According to r2SCAN, Al4Ru2FeSi (P4/mmm) has a ρ of 6.33 g/cc, a formation energy with respect to competing phases of 133 meV atom⁻¹, a crystal binding energy relative to isolated atoms of 5.05 eV/atom and a density of states at the Fermi energy of 0.17 per eV per atom. According to r2SCAN+U, delafossite CuYO2 (R-3m) has a B0 of 126 GPa. At the r2SCAN level, the (3-2-12) surface of Ca3GeN3 (R-3) shows a specific surface energy of 0.86 J/m^2. At the time-dependent r2SCAN level, IrRe8W (Amm2) shows an energy of the dominant peak in the electron energy-loss spectrum from time-dependent DFT of 28.5 eV.